Calculated properties

ferroelectric orthorhombic hafnium(IV) oxide, O vacancy neighboring Mg substituting for Hf, charge +1, spin 1/2, on the O site with 3 Hf at a mean 2.10 Å, about C1 symmetry, nucleus: O with 3 Hf at 2.04 to 2.23 Å, 2.56 Å from the atom with the most spin by HSE (remark: this charge is never the stable one; the electron may be partly the host's own) → Fermi contact hyperfine coupling a_iso of ¹⁷O -15.3 MHz, ¹⁷O anisotropic HFCC A_aniso (A∥ = A_iso + 2A_aniso) -14.5 MHz, ¹⁷O NQCC 2.09 MHz, η_EFG 0.74, net unpaired spin inside the atomic Voronoi polyhedron 0.082 electrons, N_s↑ − N_s↓ in the atom's PAW sphere 0.003 electrons